Calculated properties

At the r2SCAN+rVV10 on rescaled PBEsol geometries level, the solute Mo on the (111) surface of Cu (Fm-3m) (unreconstructed, with the B step (close-packed, with a triangular microfacet), on the vicinal (332) surface with terraces 11.7 Å wide, one Mo per 7.6 Å of step) (remark: not checked against measurements; a single point with large forces left, so relaxing it would change the energy; relaxed with another moment than this method's; a lower electronic state may be missing) shows a binding energy to the step (from its best terrace site to its best step site, positive if it gathers at steps) of 0.26 eV, a change in the step energy per length (on moving the Mo from the terrace to the step) of -35 meV/Å, a log10 of the ratio of its best step site's occupancy to its best terrace site's (dilute Boltzmann estimate at 25 °C) of 4.4, a log10 of the ratio of its best step site's occupancy to its best terrace site's (dilute Boltzmann estimate at 200 °C) of 2.8 and a log10 of the ratio of its best step site's occupancy to its best terrace site's (dilute Boltzmann estimate at 400 °C) of 2.0.